DFT results

According to HSE06 hybrid DFT, the (110) facet of Au4 Ta1 (space group I4/mmm) (thickness t = 8.2 Å) has a vacuum work function of 4.64 eV. At the vdW-DF-cx level, a (0001) slab of Au3 Cu1 (film thickness ca. 12 Å, {0001} surface in the underlying hexagonal setting, Ag substitution at the outermost Au positions) shows a vacuum work function of 4.84 eV. According to DFT-LDA, the (010) facet of Ag1 Ba1 F6 (space group C2/m) (thickness t = 3.8 Å) (remark: doubtful) has a vacuum work function of 7.48 eV. At the DFT (PBEsol) level, the (010) facet of Fe3 Si4 (space group C2/m) (thickness t = 3.6 Å) shows a vacuum work function of 4.69 eV. According to GAM, the (100) facet of Ca1 Co1 Ge2 Mn1 (space group I4̄m2) (thickness t = 7.9 Å) has a vacuum work function of 3.65 eV. At the HSE06 hybrid DFT level, the (010) facet of Ga3 Ge2 Pt1 Sc2 Y1 (space group Amm2) (thickness t = 17.8 Å) shows a vacuum work function of 3.37 eV. At the r2SCAN+D3(BJ)-ATM level, the (110) facet of Ca1 La2 Mg1 (space group P4/mmm) (thickness t = 11.3 Å) shows a vacuum work function of 2.93 eV. At the r2SCAN+SOC level, the (100) facet of Ag1 B1 Pt2 (space group P2₁/m) (thickness t = 11.2 Å) shows a vacuum work function of 5.07 eV. According to r2SCAN+D3(BJ)-ATM, the (100) facet of As3 Pd4 Sr2 (space group I4̄m2) (thickness t = 4.3 Å) has a vacuum work function of 3.82 eV. At the DFT (PBEsol) level, the (010) facet of As1 Hg1 Sb1 Sn3 (space group P2₁/m) (thickness t = 4.1 Å) (remark: doubtful) shows a vacuum work function of 4.40 eV. At the HSE06 hybrid DFT level, the (100) facet of B2 Ti2 W1 (space group P4/mbm) (thickness t = 12.0 Å) shows a vacuum work function of 3.86 eV. According to DFT (PBEsol), the (100) facet of Bi2 U1 (space group P4/nmm) (thickness t = 8.8 Å) (remark: not the ground state; doubtful: the cells may differ in a second way, such as a distortion that only some of them made, so their differences needn't come from the stated change) has a vacuum work function of 4.44 eV. According to SG4, the (110) surface of Ta5W4Pt (space group P4/mmm) (6.9 Å film) has a vacuum work function of 4.73 eV. At the r2SCAN meta-GGA level, the (101̄0) facet of Ir1 Pt2 (space group P3̄m1) (thickness t = 21.5 Å) shows a vacuum work function of 5.53 eV. According to DFT (PBEsol), the (001) surface of Ti2ZnO (space group Cmcm) (10.3 Å film) has a vacuum work function of 3.63 eV. At the HISS level, the (010) facet of Ca1 Mg3 Zn1 (space group P2₁/m) (thickness t = 6.4 Å) shows a vacuum work function of 3.28 eV.